DFT results

At the r²SCAN level, O7Pd3Zn (R-3) shows a shear modulus of 45 GPa and a Young's modulus of 119 GPa.

According to HSE, Al2AuKSeTe3 (I4_1/acd) has a calculated least direct gap of 2.37 eV.

According to strained cells' stresses (r²SCAN+rVV10), MoTe8W3 (P6_3/mmc) (temperature: 900, bands: hse06, carriers: electrons, doping: 19) has a longitudinal modulus, as AMSET was given it of 82 GPa.

At the Boltzmann equation in PET-MAD, on a structure that the potential relaxed and DFT didn't level, K2LiAsO3 (C2/m) (temperature: 300) shows a mean lattice thermal conductivity at 300 K by the Boltzmann equation in a learned potential of 1.32 W/(m K), a lattice thermal conductivity in its best direction at 300 K by the Boltzmann equation in a learned potential of 1.63 W/(m K), a lattice thermal conductivity in its worst direction at 300 K by the Boltzmann equation in a learned potential of 1.02 W/(m K), a ratio of the best direction's lattice thermal conductivity to the worst's at 300 K by the Boltzmann equation in a learned potential of 1.60, a mean lattice thermal conductivity with one isotope of each element at 300 K by the Boltzmann equation in a learned potential of 1.32 W/(m K) and a mean width of the phonons, as a share of their frequency, at 300 K by the Boltzmann equation in a learned potential of 6.50 %.

At the Boltzmann equation in r²SCAN+U level, NiO2Zn (R-3m) shows a share of the lattice thermal conductivity that is tunnelling between modes at 300 K by the Boltzmann equation in r2SCAN+U of 3.00 % and a mean width of the phonons, as a share of their frequency, at 300 K by the Boltzmann equation in r2SCAN+U of 3.50 %.

According to strained cells' levels (r²SCAN, without spin-orbit coupling), CdCu2Se2SiTe2 (Fmm2) has a holes' deformation potential of 1.9 eV.

According to a photodiode's simulation (drift-diffusion, with HSE06's gap and AMSET on r²SCAN's bands), P3Pd2S (C2/c) (wavelength: 630, thickness: 600, diameter: 10, bias: 0.5, gap: HSE06, bands: semilocal) has a photodiode bandwidth of 29.27 GHz, a quantum efficiency at 630 nm of 100 %, a bandwidth-efficiency product of 29.15 GHz and a saturation current density of 4811.8 A/cm².

According to r²SCAN+U, FeMn15NO34 (P1) has a magnetic moment of 0.00 μB/atom.